Calculated properties

Crystal	Theory	Nearest-neighbour C_ads–Ru_surf distance [Å]	Nearest-neighbour O_ads–Ru_surf distance [Å]	Longest intra-adsorbate C-C bond length [Å]	d_C–O of the adsorbed species [Å]
cyclic C(C(C)(CH2))CHCHC(CO)CHCH adsorbed on Ru(10-11)	rev-vdW-DF2	2.03	2.13	1.48	1.36